Simulation summary

We ran DFT-PBEsol on Pd_6 cluster on bare TaN(100) with a distorted cubic structure of the substrate (remark: a soft, vacancy-free slab, unlike the real crystal; the same calculation in r2SCAN+rVV10 missed its lab check; reactions weren't searched for, so a lower one may exist) and found that its energy of the surface-bond-breaking configuration relative to the lowest-energy intact configuration is -0.51 eV.